| Compound | Case | Method | Remark | Slope of the formation energy with tensile biaxial strain in the (001) plane (charge -1, Fermi level at the valence band top) [meV/%] | Slope of the formation energy with tensile strain under uniaxial stress along [100] (charge -1, Fermi level at the valence band top) [meV/%] |
|---|---|---|---|---|---|
| rutile tin dioxide | palladium-on-tin substitution (PdSn), ground-state configuration in each charge state | r2SCAN | the supercell may bias an open shell's anisotropy; not checked against measurements | 25 | 5 |